Simulation summary

* tetragonal TiTlAuAg$_{2}$S$_{4}$ (P$\bar{4}$2m): DFT-HSE06 calculated E$_{g}$^dir 2.768 eV
* tetragonal ZnLaSi (P4/nmm): DFT-HSE06 c$_{33}$ 99.23 GPa, c$_{44}$ 30.88 GPa, Poisson's ratio (Hill) 0.326, v$_{L}$ (polycrystal) 3.801 km s⁻¹, shear sound speed (polycrystalline) 1.930 km s⁻¹, θ$_{D}$ from elastic constants 225.6 K
* trigonal InScYN$_{3}$ (P3m1), (0001) in-plane biaxial strain of -2%: DFT-PBEsol energy relative to the unstrained structure 13.87 meV/atom, half-trace of the in-plane stress tensor (compression negative) -8.840 GPa
* BaPtGaSn2 (Fmm2): DFT-HSE06 calculated band gap E$_{g}$ 0.00 eV
* AgCuZnSiSe4 (I-4): HISS average volume per atom 22.7 Å^3/atom
* hexagonal Ag$_{3}$CuTi$_{2}$ (P$\bar{6}$m2): optB88-vdW average volume per atom 16.2 Å^3/atom
* Na2LiSb (F-43m): MACE-MPA-0 (machine-learned potential) (remark: without LO-TO splitting) highest phonon wavenumber at q = 0 (without LO–TO splitting) 251 cm^-1
* cubic VAu$_{3}$Se$_{4}$ (P$\bar{4}$3m): DFT-PBEsol (remark: without LO-TO splitting) highest phonon wavenumber at q = 0 (without LO–TO splitting) 282 cm^-1
* AuAgBaF₆ (C2, No. 5): revPBE0 average volume per atom 20.3 Å^3/atom
* YRuGa5 (P4/mmm): DFT-HSE06 formation energy per atom -0.57 eV atom⁻¹
* tetragonal Au$_{3}$Zr$_{2}$Mg (P4/mmm): DFT-PBEsol average volume per atom 18.4 Å^3/atom
* tetragonal BiAuO$_{4}$ (I$\bar{4}$): PET-MAD-S 1.6 (machine-learned potential) (remark: doubtful: the cell is unstable against strain in DFT) c$_{11}$ 102.9 GPa, c$_{12}$ -7.56 GPa, c$_{13}$ 34.31 GPa, c$_{33}$ 57.86 GPa, c$_{44}$ 7.97 GPa
* tetragonal AlGa$_{4}$Ni$_{6}$Si (I4/mmm): DFT-r2SCAN average volume per atom 11.7 Å^3/atom
* orthorhombic Pt$_{2}$VHf (Imma): DFT-HSE06 (remark: doubtful: the cell and its end members may not have kept one structure) mixing energy relative to HfPt and VPt in the P4/nmm structure 88.87 meV/atom
* cubic Ne (Pm$\bar{3}$n): rVV10 (remark: doubtful: two programs disagree under rVV10) average volume per atom 19.0 Å^3/atom
* orthorhombic Rh$_{3}$Ru (Pmmm): DFT-r2SCAN average volume per atom 13.7 Å^3/atom